Simulation summary

Task: estimate the GGA-PBEsol result for a neutral Sn interstitial in PdNi2Sn4 (space group R-3m) (28-atom cell, from the pure elements) (remark: doubtful).
Answer: energy of formation 1.34 eV

Task: estimate the optB86b-vdW result for a neutral vanadium monovacancy in tantalum vanadium nitride Ta₃VN₄ (space group P6̄m2, No. 187) (32-atom host supercell, chemical potentials taken from the elemental phases) (remark: doubtful: it includes the strain energy of another functional's geometry).
Answer: energy of formation 4.28 eV

Q: What does GGA-PBEsol give for neutral sulfur on the magnesium site in magnesium chromium cobalt sulfide Mg₂CrCo₃S₈ (space group R3̄m, No. 166) (28-atom host supercell, chemical potentials taken from the elemental phases) (remark: not the ground state)?
A: The energy of formation is 3.40 eV.

Task: estimate the PBEsol+D3(BJ) result for a neutral gallium monovacancy (site 2 of 6) in InGa₆AsSb₆ (space group Cm, No. 8) (42-atom host supercell, chemical potentials taken from the elemental phases) (remark: doubtful: it includes the strain energy of another functional's geometry).
Answer: energy of formation 2.53 eV

Task: estimate the SevenNet-0 (machine-learned potential) result for neutral rhodium on the tin site in CrRh₂Sn intermetallic (space group I4/mmm, No. 139) (32-atom host supercell, chemical potentials taken from the elemental phases).
Answer: energy of formation 1.30 eV

Q: What does GGA-PBEsol give for a neutral native tellurium interstitial in Zn₄SeTe₃ (space group P4̄3m, No. 215) (32-atom host supercell, chemical potentials taken from the elemental phases)?
A: The energy of formation is 2.21 eV.

Q: What does GGA-PBEsol give for a neutral aluminum monovacancy (11-fold site) in BaPt₄Al₆ intermetallic (space group P6̄m2, No. 187) (33-atom host supercell, chemical potentials taken from the elemental phases)?
A: The energy of formation is 2.58 eV.

Q: What does r²SCAN+rVV10 give for a neutral arsenic monovacancy in rubidium lead arsenide RbPbAs (space group P6₃mc, No. 186) (24-atom host supercell, chemical potentials taken from the elemental phases) (remark: doubtful: the cell, or its vacuum, may be too small for this result)?
A: The energy of formation is 1.79 eV.

Task: estimate the GGA-PBEsol result for a neutral O vacancy in SrNiTeO6 (space group P312) (27-atom cell, from the pure elements).
Answer: energy of formation 2.59 eV

Q: What does r²SCAN+SOC give for a neutral Ir vacancy (site 2 of 3) in Sc2Ir5B4 (space group Fmmm) (33-atom cell, from the pure elements) (remark: doubtful: it includes the strain energy of another functional's geometry)?
A: The energy of formation is 2.45 eV.

Task: estimate the PET-OMat-S (machine-learned potential) result for a neutral strontium monovacancy in strontium palladium indium silicide SrPd₂InSi (space group P4/nmm, No. 129) (30-atom host supercell, chemical potentials taken from the elemental phases).
Answer: energy of formation 2.91 eV

Q: What does r²SCAN give for neutral tungsten on the molybdenum site in tungsten molybdenum chromium carbide WMoCrC₃ (space group P3m1, No. 156) (24-atom host supercell, chemical potentials taken from the elemental phases)?
A: The energy of formation is -0.03 eV.